According to G0W0@r2SCAN (with r2SCAN's spin-orbit coupling added), ZnBe3Se4 (space group Pmn21) has a minimum vertical band gap from one-shot GW with spin-orbit coupling of 4.54 eV and a calculated G₀W₀+SOC gap difference Eg(direct) − Eg(fundamental) of 0.12 eV. According to r2SCAN meta-GGA, HgCdGa3As3Se2 (space group Cc) has a bulk modulus B of 61 GPa.